Simulation summary

crystal; space group; method; ΔE_mix vs. Imm2 Cd2HgSTe2 and Imm2 Cd2HgSeTe2 [meV/atom]
Hg2Cd4SeSTe4; C2, No. 5; rev-vdW-DF2; -0.237